DFT results

Calculations on orthorhombic Co2CuCaF8 [Cmmm] with r2SCAN+U yield a calculated min. direct gap of 1.04 eV. With DFT-HSE06, we obtain for orthorhombic ordered Mg0.5Zn0.5Se [Pmn21] a calculated min. direct gap of 3.01 eV, a calculated band gap including spin-orbit coupling of 2.88 eV and a calculated min. direct gap (incl. SOC) of 2.88 eV.